DFT results

According to r²SCAN on HSE06 geometries, a Si–Mn defect pair (Si(Ga)–Mn(Ga)) in wurtzite GaN (#186) (charge +1, spin 2, about Cs symmetry, nucleus: Ga with 4 N at 1.94 to 1.95 Å, 3.2 Å from the atom with the most spin, mean of 2 alike) (remark: the sign means little, as η is near 1) has a CQ(⁶⁹Ga) of 4.05 MHz.